Computed values

crystal, space group, theory, formation energy from the elements [eV per atom]
barium copper oxide (BaCu3O4), Cmmm, r²SCAN+U, -1.35